Q: What does HSE06-D3(BJ)//r2SCAN+rVV10 with a CCSD(T) cluster correction give for the etch step (*N)2(*NH)Si(OH) + HF(g) + HF(g) → (*N)(*NH)SiF(OH) + *NH + HF(g) (HF breaking the Si-N back bond (to *N), with a second HF as the proton's relay) on β-Si$_{3}$N$_{4}$(0001) with 6.0 × 10¹⁴ OH/cm² and 6.0 × 10¹⁴ NH/cm² (in-plane cell area of 1.50 nm²) (remark: r2SCAN+rVV10 missed its lab check on barriers; a higher saddle may lie on the way; the saddle may be that of another motion; the surface is metastable, as it has a lower form)?
A: The activation barrier (from the adsorbed state) is 1.34 eV, the transition-state energy (relative to the separated reactants) is 0.37 eV and the reverse barrier (from the adsorbed products) is 0.80 eV.

Q: What does r²SCAN give for an H atom (of a hydroxyl; nearest O at 0.984 and 1.84 Å; its O has In at 2.22 Å (which has 6 O), In at 2.24 Å (7 O), In at 2.35 Å (6 O)) at interstitial H (charge +1; as a hydroxyl; nearest metals Ga at 2.4 Å, In at 2.6 Å, In at 2.7 Å, In at 2.9 Å and Ga at 3.1 Å) in amorphous In-Ga oxide (In:Ga = 1:2) (remark: such values missed their lab check, which had only other elements; a learned potential made the glass)?
A: The quadrupole coupling C_Q of ²H is 0.233 MHz and the field-gradient asymmetry η is 0.05.

Q: What does rev-vdW-DF2 give for the reaction CH3O* → CH3* + O* on Al/Ru-terminated RuAl(110) (remark: this method missed its lab check)?
A: The activation barrier from the adsorbed reactant is 1.10 eV.

Q: What does r2SCAN-D4/SMD//B3LYP-D4 give for the aqueous oxidation of the Si-Si bond of Si(OH)-Si at a corner of a ten-atom cage cut from silicon and capped with H, as on a (111) face (a cluster model of silicon) by H2O2 with HF (3 further explicit waters, etchant at 1 mol/L, its parts already together, an alternative to the lowest path found, multistep oxidation) (remark: this method missed its lab check)?
A: The Gibbs energy barrier at 25 °C (largest rise from the reactants or any minimum reached first) is 71.8 kJ/mol.